Ge vacancy (V_Ge) near the interface of a coherent Si0.5Ge0.5 film on Si(001), d = 2.1 Å from interface 1 into Si0.5Ge0.5, NN: 4 Si; DFT-r2SCAN (remark: one site in one model; a nearby site is lower; a lower state of another sort isn't counted; the same calculation in HSE06 missed its lab check); energy of the 0/-1 transition level relative to the valence-band edge of Si0.5Ge0.5 0.15 eV
Ge dangling bond (backed by two Si and one Ge) with added OH near the interface of SiO2 on relaxed Si0.5Ge0.5(001), located in Si0.5Ge0.5, interface 2 at a distance of 0.5 Å; DFT-r2SCAN (remark: one site in one model; one charge is only metastable; a lower structure may be missing; the passivant doesn't stay bonded at the defect; the defect moves or rebonds away from this site; its rebonding leaves an atom further out short of a bond; its depth differs with its charge; the same calculation in HSE06 missed its lab check); energy of the 0/-1 transition level relative to the valence-band edge of Si0.5Ge0.5 1.18 eV